Simulation summary

Crystal, Symmetry, Functional, Remark, Result
SrPd2Al2, I4/mmm, GGA-PBEsol, -, theoretical density 5.97 g cm⁻³; D(EF) 0.48 per eV per atom
Hf2ScCsO6, Imm2, r²SCAN, -, average volume per atom 17 Å^3/atom
CaSiF6, R-3, r²SCAN, -, average volume per atom 14 Å^3/atom
Ti2Cu3Li4O9, C2/m, r²SCAN, the magnetic order is undecided, max. atomic moment 0.64 Bohr magnetons; magnetization 0.07 T; E(lowest non-FM order) − E(FM) -72 meV per magnetic atom